aqueous cleavage of the Si-O bond of Si(OSi(OH)3)(OH)2-OSi(OH)3 (a cluster model of SiO2) by HF2⁻, with 3 extra explicit water molecules and 1 M etchant, via an associative route
functional: ωB97M-V/C-PCM//B3LYP-D4
remark: this method missed its lab check; the change with temperature is unreliable
log10 of the reaction rate per bond in 1/s from the Eyring equation at 80 °C with 1 M etchant: 6.0

the aqueous oxidation of the Si-Si bond of SiH(GeH3)(SiH3)-SiH3 (a cluster model of SiGe) by peracetic acid, 3 further explicit waters, etchant at 1 mol/L, one-step oxidation
functional: LC-ωPBE-D3(BJ)/SMD//B3LYP-D4
remark: this method missed its lab check; the change with temperature is unreliable
log10 of the reaction rate per bond in 1/s from the Eyring equation at 80 °C with 1 M etchant: -8.2

reaction of OH⁻ with Ge(GeH3)3-H (a germanium cluster model) in water that breaks the Ge–H bond, with 3 extra water molecules treated explicitly, 1 mol L⁻¹ etchant, direct pathway involving no adduct
functional: ωB97M-V/C-PCM//B3LYP-D4
remark: this method missed its lab check; the change with temperature is unreliable; rough, as its top isn't a saddle; ωB97M-V's barriers for Ge and SiGe are far above those from measured etch rates
log10 of the reaction rate per bond in 1/s from the Eyring equation at 80 °C with 1 M etchant: -8.8

the aqueous cleavage of the Si-Si bond of SiH3-SiH3 (a cluster model of silicon) by HO2⁻ (keeping its O-O bond), 3 further explicit waters, etchant at 1 mol/L, associative path
functional: DLPNO-CCSD(T)/CBS//B3LYP-D4 plus ωB97M-V/SMD solvation
remark: this method missed its lab check; the change with temperature is unreliable
log10 of the reaction rate per bond in 1/s from the Eyring equation at 80 °C with 1 M etchant: 1.5

Ge–O bond cleavage in Ge(OH)F2-OGe(OH)3 (a cluster model of GeO2) by HF2⁻ in aqueous solution, with 3 extra explicit water molecules and 1 M etchant, via an associative route
functional: PBE0-D3(BJ)/SMD//B3LYP-D4
remark: this method missed its lab check; the change with temperature is unreliable
log10 of the reaction rate per bond in 1/s from the Eyring equation at 80 °C with 1 M etchant: 7.8

silicon–carbon bond rupture by F⁻ together with NH4⁺ in water for the SiF3–CH3 cluster representing a low-k organosilicate, associative mechanism, 3 additional explicit waters, preformed etchant complex at 1 mol/L
functional: PBE0-D3(BJ)/SMD//B3LYP-D4
remark: this method missed its lab check; the change with temperature is unreliable
base-10 logarithm of the per-bond Eyring rate in s⁻¹ at 80 °C and a pre-associated etchant concentration of 1 mol L⁻¹: -7.3

the aqueous cleavage of the Si-N bond of Si(OH)3-NH2 (a cluster model of silicon nitride) by H2PO4⁻, 3 further explicit waters, etchant at 1 mol/L, associative path
functional: r2SCAN-D4/SMD//B3LYP-D4
remark: this method missed its lab check; the change with temperature is unreliable; ωB97M-V's Si-N barriers are far below those from measured etch rates
log10 of the reaction rate per bond in 1/s from the Eyring equation at 80 °C with 1 M etchant: 8.7
log10 of the reaction rate per bond in 1/s from the Eyring equation at 160 °C with 1 M etchant: 8.6

aqueous cleavage of the Si-O bond of Si(CH3)3-OSi(OH)3 (a cluster model of a silylated oxide or low-k film) by HCl, 3 additional explicit water molecules, 1 M preassociated etchant, direct pathway without adduct formation
functional: ωB97M-V/C-PCM//B3LYP-D4
remark: this method missed its lab check; the change with temperature is unreliable
base-10 logarithm of the per-bond Eyring rate in s⁻¹ at 80 °C and a pre-associated etchant concentration of 1 mol L⁻¹: -2.1